Rb3NaW2O8 (space group P-3m1), Se substituting for O (2-fold site), 1 in 24; OFR2 (remark: doubtful: it includes the strain energy of another functional's geometry); ΔE_sub 2.7 eV
bismuth selenide (Bi10Se3) (space group R-3m), chlorine dopant on a selenium site (Cl_Se) (3-fold site), 1 in 12; r2SCAN+D3(BJ)-ATM; ΔE_sub -0.2 eV
titanium phosphide (Ti5P3) (space group P6_3/mcm), vanadium dopant on a titanium site (5-fold site), 1 in 20; vdW-DF-cx (remark: doubtful: it includes the strain energy of another functional's geometry); ΔE_sub 0.8 eV
strontium metasilicate (space group Pm-3m), tin dopant on a silicon site (Sn_Si), 1 in 8; rev-vdW-DF2 (remark: doubtful: it includes the strain energy of another functional's geometry); ΔE_sub 3.9 eV
In3Ga3P4As2 (space group P1), Ge substituting for As (site 1 of 2), 1 in 6; DFT-r2SCAN; ΔE_sub 1.6 eV
La3Sn4Bi intermetallic (space group I4/mcm), antimony dopant on a bismuth site (Sb_Bi), 1 in 4; DFT-HSE06; ΔE_sub -0.5 eV
rhombohedral double perovskite Ba2BiTaO6, iridium dopant on a tantalum site (Ir_Ta), 1 in 4; MACE-MPA-0 (machine-learned potential); ΔE_sub 8.2 eV
ordered WS0.25Te1.75 (space group Cm), bismuth dopant on a tellurium site (Bi_Te) (site 2 of 7), 1 in 14; rev-vdW-DF2 (remark: doubtful: it includes the strain energy of another functional's geometry); ΔE_sub 1.4 eV
MoAl5 intermetallic (space group R-3c), bismuth dopant on a molybdenum site (Bi_Mo), 1 in 8; r2SCAN+SOC; ΔE_sub 5.7 eV
magnesium acetylide (space group P4_2/mnm), lead dopant on a magnesium site (Pb_Mg), 1 in 16; r2SCAN+SOC; ΔE_sub 4.4 eV
mcbirneyite (copper(II) orthovanadate), tellurium dopant on a vanadium site (Te_V), 1 in 4; r2SCAN+rVV10; ΔE_sub 6.4 eV
Pd8Zn2P (space group P4/mmm), Cd substituting for Zn, 1 in 8; r2SCAN+D3(BJ); ΔE_sub 0.1 eV
Pt2PdAl intermetallic (space group P4/mbm), mercury dopant on an aluminum site (Hg_Al), 1 in 8; DFT-PBEsol; ΔE_sub 2.9 eV
Pb2STe (space group Pmc21), In substituting for Pb (6-fold site), 1 in 16; DFT-PBEsol; ΔE_sub 0.5 eV
magnesium molybdenum sulfide (MgMo3S4) (space group P-1), antimony dopant on a sulfur site (Sb_S) (site 3 of 4), 1 in 16; PET-OMat-S (machine-learned potential); ΔE_sub 1.9 eV
silver thiophosphate (space group Pmn2_1), bismuth dopant on a silver site (Bi_Ag) (site 1 of 2), 1 in 12; DFT-r2SCAN; ΔE_sub 0.9 eV
Hf5Rh4Zn (space group P4/mmm), Nb substituting for Hf (site 1 of 3), 1 in 20; DFT-PBEsol (remark: doubtful); ΔE_sub 1.2 eV
ZnC4H4O4 (space group C2), nitrogen dopant on a carbon site (N_C) (3-fold site), 1 in 16; r2SCAN+D4; ΔE_sub 3.8 eV
magnesium copper gallium sulfide (Mg2CuGaS4) (space group I-42m), arsenic dopant on a sulfur site (As_S), 1 in 16; r2SCAN+D3(BJ)-ATM (remark: doubtful: it includes the strain energy of another functional's geometry); ΔE_sub 2.8 eV
digallium pentatelluride (space group I4/m), platinum dopant on a tellurium site (Pt_Te) (4-fold site), 1 in 20; MACE-MPA-0 (machine-learned potential); ΔE_sub -0.3 eV
tantalum niobium molybdenum carbide (TaNb2MoC2) (space group P3m1), zirconium dopant on a tantalum site (Zr_Ta), 1 in 4; DFT-HSE06; ΔE_sub 0.2 eV
ZnSb2Te (space group R3m), iodine dopant on a tellurium site (I_Te), 1 in 7; DFT (LDA) (remark: doubtful: it includes the strain energy of another functional's geometry); ΔE_sub 0.0 eV
Bi2Si3O9 (space group P6_3/m), silver dopant on a bismuth site (Ag_Bi), 1 in 4; DFT-r2SCAN; ΔE_sub 5.6 eV
Y2PdAu3Al4 intermetallic (space group P-4m2), iron dopant on a palladium site (Fe_Pd), 1 in 4; DFT-PBEsol; ΔE_sub 1.8 eV
LuMn4Al8 intermetallic (space group C2/m), lead dopant on an aluminum site (Pb_Al) (14-fold site), 1 in 16; DFT-HSE06; ΔE_sub 1.7 eV
Nb3WSeTe7 (space group Cm), Ta substituting for Nb (site 2 of 3), 1 in 9; SevenNet-0 (machine-learned potential) (remark: doubtful: it includes the strain energy of another functional's geometry); ΔE_sub 0.3 eV
Pd3Bi2S2 (space group I213), W substituting for Bi, 1 in 8; MACE-MPA-0 (machine-learned potential); ΔE_sub 3.3 eV
Ca2Zn3Ga4Si (space group C222), Sn substituting for Ga (site 3 of 3), 1 in 12; PET-MAD-S 1.6 (machine-learned potential); ΔE_sub 0.6 eV
zinc-blende magnesium selenide, niobium dopant on a magnesium site (Nb_Mg), 1 in 27; DFT-r2SCAN; ΔE_sub 3.9 eV
ordered In0.5Al0.5P (space group Aem2), lead dopant on an indium site (Pb_In) (site 1 of 2), 1 in 8; r2SCAN+rVV10+SOC; ΔE_sub 1.8 eV
manganese cobalt germanide (Mn2CoGe) (space group F-43m), rhodium dopant on a germanium site (Rh_Ge), 1 in 8; DFT-PBEsol (remark: doubtful); ΔE_sub 1.4 eV
RuTlOCl4, S substituting for Cl in a sheet, 1 in 16; DFT-PBEsol; ΔE_sub 1.3 eV